1. breakdown of CoH(PF2)(PF3)2 already adsorbed on Al/Co-terminated CoAl(110) into CoH(PF3)2* and PF2*: RPBE//rev-vdW-DF2 (remark: the program warned about an electronic state) activation barrier from the adsorbed reactant 0.54 eV
2. gas-phase dissociative electron attachment e⁻ + Co(allyl)(CO)2 → Co(allyl)(CO)⁻ + CO: B2GP-PLYP-D3(BJ)//ωB97X-D3(BJ) (remark: not checked against measurements; the double hybrid and the other functionals disagree; spin-contaminated) thermochemical threshold energy at 0 K 2.05 eV
3. reaction H2* + F* → HF* + H* on Al-terminated Al3Ta(110): harmonic transition-state theory on RPBE//rev-vdW-DF2 log10 of the forward rate constant in s⁻¹ (200 °C, per site at unit coverages) -5.3, log10 of the forward rate constant in s⁻¹ (300 °C, per site at unit coverages) -2.6, log10 of the forward rate constant in s⁻¹ (400 °C, per site at unit coverages) -0.7, log10 of the backward rate constant in s⁻¹ (300 °C, per site at unit coverages) 11.5
4. gaseous GeCl3(OH)⁺, doublet, cation of: trichloro(hydroxy)germane: ωB97X-D3(BJ) shortest Ge-Cl distance (center to ligand) 2.056 Å, longest Ge-Cl distance (center to ligand) 2.178 Å, Ge-O distance 1.708 Å, smallest Cl-Ge-Cl angle 75 degrees, largest Cl-Ge-Cl angle 115 degrees, smallest Cl-Ge-O angle 111 degrees
5. second transition state in the aqueous cleavage of the Si-O bond of Si(OH)2(O⁻)-OSiH3 (a cluster model of SiO2 in an alkali) by H3PO4, 3 further explicit waters, etchant at 1 mol/L, associative path; at this point: Si-O breaks and H transfer: ωB97M-V/SMD//B3LYP-D4 Si-O Wiberg bond order (bond to the leaving group) 0.40, intrinsic atomic orbital charge on the central Si 1.87 e, intrinsic atomic orbital charge on the leaving O -0.92 e
6. amorphous HfO2 with 6.7 OH/nm², reaction SiH4 → SiH3* + H*, lateral cell area: 1.19 nm²: ωB97M-V//r²SCAN+rVV10 (remark: r2SCAN+rVV10 missed its lab check on barriers; a higher saddle may lie on the way; one patch of a glass that a learned potential made; other bonds change too; the saddle covers only part of the step) activation barrier (from the adsorbed state) 1.06 eV, transition-state energy (relative to the separated reactants) 0.61 eV
7. interstitial H in a non-crystalline In-Ga-Zn mixed oxide (In:Ga:Zn = 1:1:4 by moles of metal): HSE06 (remark: a learned potential made the glass; not checked against measurements; only 11 of 24 sites gave a value; in r2SCAN it would probably ionise first at some sites; a larger cell would probably lower r2SCAN's barrier at most sites) standard deviation over sites of the lowest single-hop barrier (charge -1, from H on metal to a hydroxyl) 0.23 eV
8. amorphous In-Ga-Zn-O (In:Ga:Zn = 1:3:6), O atom (bonded to 1 In, 1 Ga and 1 Zn; 3.39 Å from the defect) at interstitial H (charge -1; as H on metal; nearest metals Ga at 1.7 Å, Zn at 1.8 Å, Ga at 2.2 Å, Ga at 2.6 Å and In at 3.5 Å): LAK on r²SCAN geometries (remark: such values missed their lab check; a learned potential made the glass; usually not the lowest form at this charge) quadrupole coupling C_Q of ¹⁷O 4.16 MHz
9. an isolated pair of neutral F and Ca atoms, lowest electronic state found, classical scattering by the repulsive part of the potential, by centre-of-mass energy: scalar-relativistic LDA (remark: not checked against measurements) momentum-transfer cross section (at 100 eV) 2.18 Å², momentum-transfer cross section (at 300 eV) 1.27 Å², momentum-transfer cross section (at 1000 eV) 0.602 Å², momentum-transfer cross section (at 3000 eV) 0.242 Å²
10. amorphous SiO2 with 4.1 OH per nm², reaction O-H* + (O)2Hf(C5H5)(NMe2)* → (O)3Hf(C5H5)* + HNMe2 (later ligand exchange; following O-H* + HfCp(NMe2)3 → O-Hf(C5H5)(NMe2)2* + HNMe2 and then O-H* + O-Hf(C5H5)(NMe2)2* → (O)2Hf(C5H5)(NMe2)* + HNMe2; the grafted Hf is bonded to two O of the surface), 1.45 nm² cell: r²SCAN+rVV10 (remark: not checked against measurements; may be largely strain; one patch of a glass that a learned potential made) reaction energy (to the separated products) 0.22 eV, reaction energy (to the adsorbed products, before desorption) -1.08 eV, desorption energy of the gaseous product 1.30 eV
11. regular O site near the interface between amorphous InGaZn4O7 and amorphous Al2O3 on top of it, 6.4 Å into the amorphous InGaZn4O7 from interface 1, total charge +1, reaction: O-H → H on another O, sought towards the channel's middle: HSE06 + transition-state theory with a kT/h prefactor (remark: one path at one site in one model; not checked against measurements) log10 of the zero-point-corrected forward rate per second (at 125 °C) 7.4, log10 of the zero-point-corrected forward rate per second (at 400 °C) 9.9
12. AlN(10-10) passivated with one NH2 group on every outermost Al and one H atom on every outermost N, band of the antisymmetric N-H stretch of weakly hydrogen-bonded NH2 bonded to Al (2 modes per cell) at the reacting site before the step N-H* + SiMe3(NMe2) → N-SiMe3* + HNMe2, lateral cell size 0.9 nm²: rev-vdW-DF2 mean length of the stretching bonds 1.023 Å
13. polar orthorhombic Hf0.5Zr0.5O2 with Si substituting for 6.25% of the cations, (001)-oriented film at -2% epitaxial strain, biaxial, one Hf15Zr15Si2O64 special quasirandom structure, uniform switching in which polar layers become spacers and vice versa: LDA (remark: the same calculation in r2SCAN+rVV10 missed its lab check; real films switch at far lower fields) intrinsic coercive field from the path's steepest slope (forward) 9.0 MV/cm, intrinsic coercive field from the path's steepest slope (backward) 9.0 MV/cm
14. tetragonal (P42/nmc) phase of HfO2 doped with Eu on 6.25% of cation sites, with 1.56% of the O sites vacant for charge compensation, zero external stress, random alloy modelled by one Hf30Eu2O63 SQS: r²SCAN+rVV10 (remark: the tetragonal cell is distorted, and is tetragonal only on average) volume per cation site 33.40 Å³
15. amorphous In-Ga-Zn-O (In:Ga:Zn = 2:3:1), Ga atom (bonded to 4 O; 3.25 Å from the defect) at interstitial H (charge -1; as a hydroxyl; nearest metals Zn at 2.5 Å, Ga at 2.5 Å, Ga at 2.6 Å, Ga at 2.8 Å and Ga at 3.2 Å): r2SCAN (remark: not checked against measurements; a learned potential made the glass; metals trap two of the electrons, and in HSE06 such forms are almost never as stable as charge +1; without the cell's charged background, about 0.2 eV higher per unit of positive charge; with the core hole its sign may differ) initial-state Ga 1s binding-energy shift (relative to its element's mean in the defect-free film) 0.03 eV, initial-state Ga 1s binding-energy shift (relative to the same atom without the defect) 0.21 eV
16. reaction Ru(cod)(CO)3* → Ru(cyclo[CCH2CH2CHCHCH2CH2CH])(CO)3* + H* on Ru(0001), cod: 1,5-cyclooctadiene: harmonic transition-state theory on r²SCAN+rVV10//rev-vdW-DF2 (remark: the same calculation in rev-vdW-DF2 missed its lab check on barriers) log10 of the reaction probability per collision from the gas (300 °C) 0.0
17. amorphous In-Ga-Zn-O (In:Ga:Zn = 1:3:2), Ga atom (bonded to 4 O; 2.34 Å from the defect) at interstitial H (charge -1; as a hydroxyl; nearest metals Ga at 2.3 Å, Zn at 2.5 Å, Ga at 2.8 Å, Zn at 2.8 Å and Ga at 2.9 Å): HSE06 on r²SCAN geometries (remark: such values missed their lab check; a learned potential made the glass; metals trap two of the electrons, and in HSE06 such forms are almost never as stable as charge +1) quadrupole coupling C_Q of ⁷¹Ga 20.8 MHz
18. self-trapped hole center in the peroxide configuration (q = +2) in amorphous In-Ga-Zn oxide (10:1:1 cation ratio), localized within a few Å of a VBM O site, initially with d(O–Ga) = 1.89 Å and d(O–In) = 2.10, 2.25, 2.38 Å: HSE06 (relaxed in HSE06) (remark: a learned potential made the glass; not checked against measurements, and a related check on crystals missed; one site in one model; includes a lasting rearrangement of the glass) transition level below conduction band (+2/0) 1.22 eV, transition level below conduction band (+2/+1) 0.86 eV, transition level above valence band (+2/0) 0.98 eV, transition level above valence band (+2/+1) 1.34 eV
19. beta-silicon nitride in P63/m, tantalum at the silicon position, charge 0, spin 1/2, about Cs symmetry, nucleus: N with 2 Si at 1.72 Å and 1 Ta at 2.01 Å, 2.01 Å from the atom with the most spin: r²SCAN on HSE06 geometries (remark: in a test radical the isotropic part was over 25% off the all-electron value) isotropic ¹⁴N hyperfine coupling a 0.99 MHz, axial ¹⁴N hyperfine coupling b (A∥ = a + 2b) 2.15 MHz
20. an isolated pair of neutral As and Hf atoms, lowest electronic state found, spin-unrestricted: scalar-relativistic r²SCAN expectation value of S² (0.8 Å apart) 0.75, expectation value of S² (0.9 Å apart) 3.76, expectation value of S² (1 Å apart) 3.76, expectation value of S² (1.1 Å apart) 3.76, expectation value of S² (1.2 Å apart) 3.76, expectation value of S² (1.3 Å apart) 1.07
21. N_O in low-density a-InGaZnO4 (4.75 g/cm³), fourfold oxygen site, bonds of 1.84 and 2.02 Å to Ga, 2.25 Å to In and 2.35 Å to Zn before defect formation: r2SCAN (remark: a learned potential made the glass; not checked against measurements, and a related check on crystals missed; the RPA puts such levels lower in energy; one site in one model) transition level below conduction band (+1/-1) 0.72 eV
22. adsorbate-free Si(100) with buckled Si-Si dimers in a p(2×2) arrangement, I atom (bonded to Si, and to Si of the surface) of intact adsorbed SiH2I2, 0.85 nm⁻² coverage: PBEsol ΔSCF on r²SCAN+rVV10 geometries (remark: not checked against measurements; at best metastable, as a reacted form is lower) core-level I 3d5/2 binding-energy shift (relative to I bonded to Si in gaseous SiH2I2) -0.76 eV
23. α-aluminum oxide, lead at the aluminum position: HSE06 (remark: a charge may not be stable; this method missed its lab check on levels) emission width at 300 K (hole capture at charge 0) 0.82 eV
24. gas-phase reaction ScCl3(NHMe2) → ScCl3 + HNMe2: a collision-limit estimate on PBE0-D3(BJ) (remark: not checked against measurements) log10 of an upper bound on the high-pressure rate constant in s⁻¹ (200 °C) -0.7, log10 of an upper bound on the high-pressure rate constant in s⁻¹ (300 °C) 2.6, log10 of an upper bound on the high-pressure rate constant in s⁻¹ (400 °C) 4.9
25. bare Mo(110), ordered monolayer of the amine C18H39N (R-NH2 → RNH2*, R = octadecyl), 3.58 molecules per nm², 1 per cell: rev-vdW-DF2 (remark: not checked against measurements) reaction energy per molecule (from the uncoated surface and the gas, negative if favourable) -2.64 eV, reaction energy per area (from the uncoated surface and the gas, negative if favourable) -9.4 eV/nm², work function of the uncoated surface 4.86 eV
26. rock salt GaN, at the equilibrium lattice parameters: HSE06 on r²SCAN+rVV10 geometries (remark: the same calculation in r2SCAN+rVV10 missed its lab check) energy relative to the wurtzite phase 955.1 meV per formula unit
27. wurtzite Al0.75Sc0.25N with Mg on 2.08% of the cation sites and Zr on 2.08% of the cation sites, stress-free, one quasi-random Al34Sc12ZrMgN48 cell: PBEsol (remark: the same calculation in HSE06 missed its lab check) theoretical band gap (counting any defect levels) 3.36 eV
28. bare Cu(111) surface, ordered monolayer of the alkyne C12H5F17 (R-C≡CH → RCC* + ½ H2, R = 1H,1H,2H,2H-perfluorodecyl), coverage 2.6 molecules nm⁻², 1 per surface cell: r²SCAN+rVV10 on rev-vdW-DF2 geometries (remark: this kind of calculation missed its lab check; such changes were mostly too negative) change in work function on coating -0.21 eV
29. interstitial H in a non-crystalline In-Ga-Zn mixed oxide (In:Ga:Zn = 2:1:2 by moles of metal), mean of the values at the individual sites: HISS (remark: a learned potential made the glass; not checked against measurements) lowest single-hop barrier (charge +1, the proton moves to another O) 0.91 eV
30. Al(EtCp)(CH3)2 adsorbed on Al/Ir-terminated IrAl(110): optB88-vdW//rev-vdW-DF2 (remark: the same calculation in rev-vdW-DF2 missed its lab check on binding energies) harmonic free energy of adsorption at 10 Pa (200 °C) -1.15 eV, harmonic free energy of adsorption at 10 Pa (300 °C) -0.79 eV, harmonic free energy of adsorption at 10 Pa (400 °C) -0.44 eV
31. Ni3Pb2S2 in R-3m, r2SCAN structure: LAK mean Fermi velocity 3.29 ×10⁵ m/s
32. [Cu(NH3)(OH)] in water, linear coordination, spin singlet: ωB97M-V/SMD//B3LYP-D4 with no outer waters intrinsic atomic orbital charge on Cu 0.67 e, intrinsic atomic orbital charge on the ammonia ligand 0.15 e, intrinsic atomic orbital charge on the hydroxide ligand -0.82 e, intrinsic atomic orbital charge on the most positive H 0.369 e